Ag at the Σ9 (114)[1-10] symmetric tilt grain boundary in fcc Cu (substituting for Cu 3.6 Å from the boundary plane, one solute atom per 1.08 nm²) was studied in DFT (r2SCAN) (remark: this method missed its lab check), where its segregation energy from a substitutional site in bulk Cu (negative if bound) equals -0.15 eV.